Simulation summary

HSE06 hybrid DFT predicts that the (001) surface of Pd6NiAl2 (space group Fmmm) (12.0 Å film) has a calculated Eg of 0.00 eV.